| Crystal | Symmetry | Case | Theory | Remark | Work function [eV] |
|---|---|---|---|---|---|
| Al2Zn9Mg3(010) surface | No. 71 | film 9.5 angstroms in thickness | r2SCAN | - | 4.3 |
| CaNi2Cu4 | I4/mmm | (101) surface, 11.3 Å film | vdW-DF-cx | - | 4.5 |
| Cu2Pt(10-10) surface | No. 164 | film 6.9 angstroms in thickness | TM | - | 5.0 |
| Pt2GeSn(100) surface | No. 59 | film 4.0 angstroms in thickness | MS-B86bl | - | 4.6 |
| Pb2RuKO6(010) surface | No. 14 | film 9.4 angstroms in thickness | r2SCAN | doubtful | 5.1 |
| WB2 (tungsten diboride) | No. 166 | (10-11) surface plane, film 12.3 angstroms in thickness | HISS+SOC | - | 4.7 |
| TiHf2N(010) surface | No. 71 | film 4.1 angstroms in thickness | r2SCAN | - | 3.3 |
| TiV5 | C2/m | (110) surface, 10.9 Å film | PBEsol | - | 3.9 |
| Mo2Ti3(0001) surface | No. 166 | film 18.3 angstroms in thickness | WC | - | 3.2 |
| Sr3RuC4 | C2/m | (010) surface, 9.4 Å film | MS-PBEl | - | 3.3 |
| IrRuO4(110) surface | No. 109 | film 11.2 angstroms in thickness | MS-B86bl | - | 5.6 |
| Ca2YGa6 | - | (10-10) film, about 13 Å thick ({11-20} on the underlying hexagonal axes), with Sr for the outermost Ca | r2SCAN | - | 3.7 |
| CuMoTi2(110) surface | No. 123 | film 6.7 angstroms in thickness | PBEsol | - | 4.5 |
| Ni8P(100) surface | No. 139 | film 10.9 angstroms in thickness | PBEsol | - | 4.7 |
| Zn3Au2(010) surface | No. 43 | film 13.2 angstroms in thickness | PBEsol | - | 4.6 |
| Ni3Pd(11-20) surface | No. 166 | film 6.4 angstroms in thickness | HSE06 | doubtful | 4.2 |
| Al2Cu2Pt(11-20) surface | No. 156 | film 6.1 angstroms in thickness | HISS+SOC | - | 4.7 |
| Ta2W5 | R-3m | (0001) surface, 6.4 Å film | LDA | - | 4.5 |
| NiB (nickel monoboride) | No. 63 | (001) surface plane, film 7.4 angstroms in thickness | r2SCAN | - | 5.2 |
| Ag3CuAl2 | - | (110) film, about 9 Å thick (on the ordered crystal's own axes), with Au for the outermost Ag | HSE06 | - | 4.5 |
| Al4Pt2Co(10-11) surface | No. 166 | film 10.7 angstroms in thickness | vdW-DF3-opt1 | - | 4.3 |
| Al2IrV(110) surface | No. 225 | film 8.5 angstroms in thickness | PBEsol | - | 4.6 |
| Pd4Pt5Ru(110) surface | No. 123 | film 3.9 angstroms in thickness | HSE06 | - | 5.4 |
| Rh6Fe2B(111) surface | No. 225 | film 17.9 angstroms in thickness | PBEsol | - | 5.2 |